According to DD-PBE0 on HSE06 geometries, Mn incorporated on the Al sublattice (Mn_Al) in wurtzite aluminum nitride (charge +1, spin 3/2, about Cs symmetry, nucleus: Al with 4 N at 1.87 to 1.94 Å, 3.13 Å from the atom with the most spin) has a quadrupole coupling eQVzz/h of ²⁷Al of 4.91 MHz and a net spin on the atom (in its Voronoi cell) of 0.006 electrons.